We ran RPBE ΔSCF on r2SCAN+rVV10 geometries on a surface Mo atom (bonded to 10 Mo, and to Si of the adsorbate; 0.1 Å above the adsorbate-free surface's top heavy atom) beside the adsorbed product of the step SiH2Cl2 → SiH2Cl* + Cl* on clean Mo(110) (coverage 0.89 per nm²) (remark: its lab check passed, but had no case like this; the product may have lower forms) and found that its Mo 3d5/2 XPS peak position on a Fermi-referenced binding-energy scale calibrated with one measured line is 227.65 eV and its Mo 3d5/2 CLS relative to the substrate component is -0.25 eV.